Computed values

Crystal; Space group; Case; Theory; Remark; Net spin on the atom (in its Voronoi cell) [electrons]
4H-silicon carbide; -; Al_Si-O_C complex, 4H polytype, charge 0, spin 1/2, on the hexagonal site of C and the quasi-cubic site of Si, about C1 symmetry, nucleus: Si with 4 C at 1.87 to 1.89 Å, 2.9 Å from the atom with the most spin, the highest in isotropic coupling's size of 3 such; DD-PBE0 on HSE06 geometries; -; 0.030
monoclinic hafnia; P21/c; Zr_Hf-N_i complex, charge +2, spin 1/2, about C1 symmetry, nucleus: Hf with 7 O at 2.03 to 2.26 Å and 1 N at 2.93 Å, 2.93 Å from the atom with the most spin; r2SCAN on HSE06 geometries; -; 0.008
indium phosphide (InP); -; V_P-H_i complex, charge +1, spin 1/2, about Cs symmetry, nucleus: P with 4 In at 2.54 to 2.56 Å, 2.56 Å from the atom with the most spin, mean of 2 alike; DD-PBE0 on HSE06 geometries; this charge is never the stable one; 0.075
silicon (Si); -; Ti_i defect, charge 0, spin 1, about C3v symmetry, nucleus: Ti with 10 Si at 2.43 to 2.78 Å, part of the defect and with the most spin; PBEsol on HSE06 geometries; the ground state is unsure; 0.722